1. K2O14Pu3Te2 in P-1: r2SCAN+U calculated minimum vertical gap between the valence and conduction bands 1.51 eV, calculated E_gap with SO coupling 1.39 eV
2. CaFeO6Te in P312: HSE06 calculated minimum vertical gap between the valence and conduction bands 1.77 eV, calculated E_gap with SO coupling 1.62 eV
3. CaO3PdSr in C2/m: HSE06 calculated minimum vertical gap between the valence and conduction bands 2.45 eV, calculated E_gap with SO coupling 2.15 eV
4. CrO6TeY in P-31c: HSE06 calculated minimum vertical gap between the valence and conduction bands 4.68 eV, calculated E_gap with SO coupling 4.53 eV
5. Ag3PTe4 in Pmn21: HSE06 calculated minimum vertical gap between the valence and conduction bands 0.64 eV, calculated E_gap with SO coupling 0.49 eV, calculated smallest same-k valence-to-conduction gap with SOC 0.49 eV
6. WP4O12 in C2/c: HSE06 calculated minimum vertical gap between the valence and conduction bands 2.14 eV
7. HORb in Cmc21: HSE06 calculated minimum vertical gap between the valence and conduction bands 5.32 eV, calculated E_gap with SO coupling 5.32 eV
8. CaO14P4V3 in P21/c: HSE06 calculated minimum vertical gap between the valence and conduction bands 4.04 eV
9. AgInTeS4 in Imma: HSE06 calculated minimum vertical gap between the valence and conduction bands 1.49 eV, calculated E_gap with SO coupling 1.16 eV, calculated smallest same-k valence-to-conduction gap with SOC 1.43 eV
10. Li2O4SiSr in P3121: HSE06 calculated minimum vertical gap between the valence and conduction bands 6.68 eV, calculated E_gap with SO coupling 6.47 eV
11. ordered Ba0.5Ca0.5CuAs in P-3m1: HSE06 calculated minimum vertical gap between the valence and conduction bands 0.76 eV, calculated E_gap with SO coupling 0.06 eV, calculated smallest same-k valence-to-conduction gap with SOC 0.70 eV
12. Li2Cr2O7·2H2O in C2/c: HSE06 calculated minimum vertical gap between the valence and conduction bands 4.22 eV, calculated E_gap with SO coupling 4.10 eV
13. F4MoNa in P21/c: r2SCAN+U calculated minimum vertical gap between the valence and conduction bands 4.13 eV
14. Ca10O25V6 in P-3: HSE06 calculated minimum vertical gap between the valence and conduction bands 4.01 eV, calculated E_gap with SO coupling 3.99 eV
15. K3Sc2Se6U in C2/m: HSE06 calculated minimum vertical gap between the valence and conduction bands 1.14 eV
16. AuCuGa2Se4 in I-4: r2SCAN calculated minimum vertical gap between the valence and conduction bands 0.16 eV, calculated E_gap with SO coupling 0.13 eV